## yttrium cobalt fluoride YCoF6 [R-3]
PET-OMat-S (machine-learned potential) results
lowest optical phonon at the zone centre (negative if imaginary): 80.65 cm⁻¹

## Ti3GaC2 MAX phase
PET-OMAD-S (machine-learned potential) results
lowest optical phonon at the zone centre (negative if imaginary): 75.43 cm⁻¹

## intermetallic Mn3NbFe2 [P4/mmm]
SevenNet-0 (machine-learned potential) results
remark: doubtful: it relaxed to a cell whose proportions differ from the given one's by over 8%
lowest optical phonon at the zone centre (negative if imaginary): 108.6 cm⁻¹

## indium ruthenium nickel carbide InRuNi2C [P4/mmm]
MACE-MPA-0 (machine-learned potential) results
lowest optical phonon at the zone centre (negative if imaginary): 53.83 cm⁻¹